Computed values

triclinic ZnInGaTe3S [P1]
functional: r2SCAN+D3(BJ)
energy of mixing from ZnInGaTe4 and ZnInGaS4 in the I-4 structure: 26.28 meV/atom